r²SCAN gives WMo₃VC₅ (space group Amm2) (+1% strain applied along the [001] axis) a lattice parameter along the a axis of 2.799 angstrom, a unit-cell parameter b of 2.892 angstrom, a unit-cell parameter c of 25.29 angstrom, a mass density of 9.452 g/cm^3, a ⟨d_NN⟩ of 2.177 angstrom and a minimum distance from W to its nearest neighbors of 2.186 angstrom.